Compound  Symmetry  System  Theory  Result
Au4PbSnP4  No. 38  (001) biaxial strain, ε = -1.5%  r²SCAN  elastic strain energy 5.602 meV per atom; mean biaxial stress (tension positive) -2.986 GPa
cubic AlAs  -  ε = +1.5% along [111], all other strain components zero  GFN1-xTB (tight binding)  elastic strain energy 1.696 meV per atom; stress along the uniaxial loading direction (positive for tension) 1.678 GPa
θ-Al2O3  -  (001) biaxial strain, ε = -4.5%  rigid-ion Morse (force field)  elastic strain energy 22.10 meV per atom; mean biaxial stress (tension positive) -4.885 GPa
ordered Sn0.25Ge0.375Si0.375  No. 8  ε = +1% along [100], all other strain components zero  GFN1-xTB (tight binding)  elastic strain energy 0.992 meV per atom; stress along the uniaxial loading direction (positive for tension) 1.212 GPa
In2AlAs2Sb  No. 44  under biaxial strain of +2.4% in the (010) plane, other dimensions fixed  PET-OMat-S (machine-learned potential)  elastic strain energy 11.85 meV per atom; mean biaxial stress (tension positive) 2.521 GPa
ordered Ge0.5Si2.5N4  No. 6  (100) biaxial strain, ε = -1.2%  GFN1-xTB (tight binding)  elastic strain energy 3.495 meV per atom; mean biaxial stress (tension positive) -4.075 GPa
BaSrTe2O6  Pm  +2% biaxial strain in the (001) plane  LDA  elastic strain energy 4.401 meV per atom; mean biaxial stress (tension positive) 2.234 GPa
high quartz (SiO2)  -  (10-10) biaxial strain, ε = -1%  MACE-MPA-0 (machine-learned potential)  elastic strain energy 1.880 meV per atom; mean biaxial stress (tension positive) -2.158 GPa
wurtzite InN  P63mc  -3.6% biaxial strain in the (11-20) plane  WC  elastic strain energy 26.20 meV per atom; mean biaxial stress (tension positive) -7.100 GPa
InGaP2  P3m1  -1% uniaxial strain along [0001]  r²SCAN  elastic strain energy 1.195 meV per atom; stress along the uniaxial loading direction (positive for tension) -1.613 GPa
HfPt3Se8  -  sheet, +0.8% biaxial strain in its plane  GFN1-xTB (tight binding)  elastic strain energy 1.031 meV per atom; avg. in-plane σ_2D (tension > 0) 0.508 N/m
AlB2P2As  Imm2  -3% uniaxial strain along [010], other dimensions held  PET-OMAD-S (machine-learned potential)  elastic strain energy 9.562 meV per atom; stress along the uniaxial loading direction (positive for tension) -6.999 GPa
SiGe  Cm  +1.5% uniaxial strain along [100]  Tersoff (force field)  elastic strain energy 2.088 meV per atom; stress along the uniaxial loading direction (positive for tension) 2.117 GPa
In3GaN3As  Pm  -3.6% uniaxial strain along [100]  PET-MAD-S 1.6 (machine-learned potential)  elastic strain energy 11.92 meV per atom; stress along the uniaxial loading direction (positive for tension) -6.115 GPa
C14 TiZn2  No. 194  (0001) biaxial strain, ε = +3%  PBEsol  elastic strain energy 18.23 meV per atom; mean biaxial stress (tension positive) 6.233 GPa
ZnNi2O4  Fd-3m  +3.6% biaxial strain in the (111) plane  MACE-MPA-0 (machine-learned potential)  elastic strain energy 23.82 meV per atom; mean biaxial stress (tension positive) 10.18 GPa
wurtzite AlSb  -  under biaxial strain of +2.4% in the (0001) plane, other dimensions fixed  r²SCAN  elastic strain energy 14.02 meV per atom; mean biaxial stress (tension positive) 3.012 GPa
TiTaSi2  P-6m2  +2.25% shear strain between [11-20] and [0001]  PET-OMAD-S (machine-learned potential)  elastic strain energy 3.594 meV per atom; shear stress component 3.377 GPa
Sr2TiRuO6  No. 123  (001) biaxial strain, ε = -3%  PET-OMat-S (machine-learned potential)  elastic strain energy 23.45 meV per atom; mean biaxial stress (tension positive) -10.94 GPa
In3GaSe2S2  No. 156  (0001) biaxial strain, ε = -4.5%  PET-OMAD-S+D3(BJ) (machine-learned potential)  elastic strain energy 33.68 meV per atom; mean biaxial stress (tension positive) -5.196 GPa
Ni6AuCu2Sn3  No. 164  under biaxial strain of +2% in the (0001) plane, other dimensions fixed  MACE-MPA-0 (machine-learned potential)  elastic strain energy 11.55 meV per atom; mean biaxial stress (tension positive) 6.267 GPa
TiGeO4  No. 65  under biaxial strain of +2% in the (100) plane, other dimensions fixed  PBE  elastic strain energy 13.23 meV per atom; mean biaxial stress (tension positive) 10.28 GPa
InGa2Al2As5  Cm  +1% biaxial strain in the (001) plane  PET-OMAD-S (machine-learned potential)  elastic strain energy 1.597 meV per atom; mean biaxial stress (tension positive) 1.052 GPa
TiGeN2O  Cc  +0.75% shear strain between [001] and [100]  CHGNet 0.3.0+D3(BJ) (machine-learned potential)  elastic strain energy 0.046 meV per atom; shear stress component 0.134 GPa